Computed values

rhombohedral GeSb$_2$Te$_4$ [No. 160], H interstitial, in the growth that favours it most; r²SCAN+rVV10 with HSE06 band edges (remark: further charges may be stable); formation energy at the VBM for charge state +1: 1.67 eV; formation energy at the VBM for charge state -1: 1.77 eV
Fe4AgAl5 [P4/mmm], (101) surface, ending in Fe over Al; DFT (r2SCAN); tensile surface stress τ averaged over in-plane directions: 2.3 N/m
orthorhombic lithium ytterbium arsenide (LiYbAs) [No. 62], (100) surface plane, top layer Yb, then Li; DFT (r2SCAN); tensile surface stress τ averaged over in-plane directions: 0.7 N/m
HfO2 [Pca21], Sr on Hf's site next to Sr on Hf's site; PBE0 (remark: the host may rearrange around Sr_Hf–Sr_Hf(+2)); (2+/0) thermodynamic transition level above the valence band edge: 1.03 eV
rhombohedral silver cobalt sulfide (AgCoS$_2$) [No. 166], (01$\bar{1}$2) surface plane, top layer S, then AgCo; DFT (r2SCAN); outward shift δz of outer S atoms with respect to mid-slab: -0.15 Å
(110)-oriented cubic Zr-Ni-In compound ZrNi$_4$In surface [No. 216], top layer a half-occupied layer of Ni, then ZrNi$_2$In; DFT (r2SCAN); outward shift δz of outer Ni atoms with respect to mid-slab: -0.27 Å
HfSnO4 [Cmmm], (110) surface, ending in O over Hf, from the bulk band edges; hybrid DFT (HSE06); conduction band minimum below the vacuum level: 4.84 eV
4H-SiC, O-B pair ($\mathrm{O_{i}}$–$\mathrm{B_{Si}}$); hybrid DFT (HSE06) (remark: B_Si–O_i can rearrange into a lower defect); acceptor ionization energy (0/1-): 1.01 eV; (0/1-) thermodynamic transition level below the conduction band edge: 2.13 eV
tetragonal tantalum iron phosphide (Ta$_4$FeP) [No. 124], (110) surface plane, top layer 2 Ta, then Ta; DFT (r2SCAN); electron work function: 4.13 eV
(100)-oriented monoclinic LiGaSi$_2$O$_6$ surface [No. 15], top layer O, then O and Si, from the bulk band edges; hybrid DFT (HSE06); valence band maximum below the vacuum level: 10.14 eV
tetragonal hafnium zirconium nitride (Hf$_4$ZrN$_5$) [No. 87], (100) surface plane, top layer HfN, then HfN and ZrN; DFT (r2SCAN); surface energy: 2.13 J m⁻²
AlPS4 [P222], (001) surface, ending in 2 S over AlP and 2 S, from the bulk band edges; hybrid DFT (HSE06); conduction band minimum below the vacuum level: 3.14 eV